Computed values

We ran r2SCAN with HSE06 band edges on interstitial Mo in Y2Mo4O15 (P21/c) and found that its triple donor level (3+/2+) above E$_v$ is 3.25 eV and its triple donor level (3+/2+) below E$_c$ is 1.55 eV.
We ran r2SCAN meta-GGA on the (1 1 0) facet of Ni$_2$GeSi (Pmc2$_1$) (terminated by GeSi over 2 Ni) and found that its direction-averaged surface stress (tensile positive) is 0.2 N/m.
When hole self-trapping in Ca$_2$TiSnSi$_2$O$_{10}$ (P-1) is calculated with r2SCAN meta-GGA, the self-trapping energy is 1.06 eV, the level energy relative to the VBM (E − E$_{VBM}$) is 2.51 eV, the lattice deformation energy is 1.45 eV and the activation energy for hopping is 0.50 eV.
We ran r2SCAN meta-GGA on the B$_{\mathrm{Si}}$–B$_{\mathrm{Si}}$ pair in α-quartz SiO$_2$ (P3$_2$21) (remark: the host may rearrange around B_Si–B_Si(0)) and found that its acceptor level (0/1−) above E$_v$ is 2.22 eV.
When the (01-18) facet of rhombohedral Sb$_2$Te$_3$ (terminated by Te over Sb, from the bulk band edges) is calculated with HSE06 hybrid DFT, the ionisation energy is 4.64 eV.
When the (1 1 0) facet of sulvanite-type Cu$_3$VTe$_4$ (terminated by half a layer of Cu$_2$Te$_2$ over CuVTe$_2$, from the bulk band edges) is calculated with HSE06 hybrid DFT, the ionisation energy is 4.68 eV.
We ran r2SCAN meta-GGA on Be on B's site next to interstitial H in BN (F-43m) and found that its transition level (0/2−) above E$_v$ is 4.34 eV.
When Cd vacancy in Cd8Te7Se (F-43m) (site 16e at 0.62 0.62 0.62) is calculated with r2SCAN+rVV10 with HSE06 band edges, the transition level (2+/0) above E$_v$ is 0.12 eV, the transition level (2+/0) below E$_c$ is 1.28 eV, the acceptor level (0/1−) above E$_v$ is 0.29 eV, the acceptor level (0/1−) below E$_c$ is 1.10 eV, the double acceptor level (1−/2−) above E$_v$ is 0.38 eV and the double acceptor level (1−/2−) below E$_c$ is 1.01 eV.
When C7H3CdNO4 (P21/c, no. 14) is calculated with r2SCAN+rVV10, the calculated electronic band gap of a single layer is 3.55 eV and the calculated minimum direct band gap of the monolayer is 3.58 eV.
When the (0 0 1) facet of BiS$_2$ (P2$_1$) (terminated by Bi over S) is calculated with r2SCAN+rVV10, the depth of empty surface states below the conduction band minimum is 0.30 eV and the direction-averaged surface stress (tensile positive) is 0.7 N/m.
When the point defect S$_{\mathrm{O}}$ in SnHPO$_4$ (P2$_1$/c) (Wyckoff 4e, x = 0.49, y = 0.08, z = 0.77, equilibrated with the competing phases the compound would decompose into) is calculated with r2SCAN+rVV10 with HSE06 band edges, the defect formation energy at mid-gap is 0.98 eV.
We ran HSE06 hybrid DFT on the (1 0 1) facet of InAlN$_2$ (I-42d) (terminated by half a layer of N over In, from the bulk band edges) and found that its ionisation energy is 5.14 eV.
When the (01-12) facet of KCu$_4$As$_2$ (R-3m) (terminated by half a layer of K over Cu) is calculated with r2SCAN meta-GGA, the direction-averaged surface stress (tensile positive) is 0.4 N/m.
We ran HSE06 hybrid DFT on the Si$_{\mathrm{Hf}}$–v$_{\mathrm{Hf}}$ pair in monoclinic HfO$_2$ (remark: Si_Hf–v_Hf(-4) may not be converged; Si_Hf–v_Hf can rearrange into a lower defect; v_Hf(-4) may not be converged) and found that its binding energy (Si$_{\mathrm{Hf}}^{×}$ + v$_{\mathrm{Hf}}$′′′′ -> (Si$_{\mathrm{Hf}}$-v$_{\mathrm{Hf}}$)′′′′, energy cost of separating the pair) is 2.36 eV.
We ran r2SCAN meta-GGA on the (11-20) facet of β-SrCN$_2$ (terminated by SrCN$_2$ over SrCN$_2$) and found that its E$_{SS}$ − E$_V$ (filled surface states) is 0.39 eV, its depth of empty surface states below the conduction band minimum is 0.21 eV and its direction-averaged surface stress (tensile positive) is -0.4 N/m.
We ran r2SCAN with HSE06 band edges on Bi vacancy in BiCdS2Br (C2/m) (in the growth that favours it most) and found that its defect formation energy at mid-gap is 2.35 eV.